Simulation summary

[r2SCAN meta-GGA] LaAu2Sn2 in P4/nmm, No. 129, 119Sn nuclear gamma resonance (NGR) spectrum: average isomer shift relative to CaSnO3 or SnO2 = 1.90 mm/s
[r2SCAN meta-GGA] Sr5Ir3O12 in P-62m: spin polarization of the current = -30 %
[r2SCAN shifted to the HSE06 gap] Li4PtGeO6 in C2, No. 5: direct optical absorption onset E_onset at 1 μm⁻¹ = 4.57 eV, theoretical absorption onset relative to the band gap = 0.23 eV, direct optical absorption onset E_onset at 10 μm⁻¹ = 4.68 eV, absorption coefficient at 589 nm from direct transitions = 0.00 per μm, maximum theoretical PV efficiency for a 0.5-micrometer-thick absorber (direct absorption only) = 0.0 %
[r2SCAN meta-GGA] SrPd4Si4 in I4/m: absorption cross section per unit volume of a small sphere in water from 400 to 700 nm = 9.6 μm²/μm³, absorption cross section per unit volume of a small sphere in water from 700 to 1350 nm = 3.5 μm²/μm³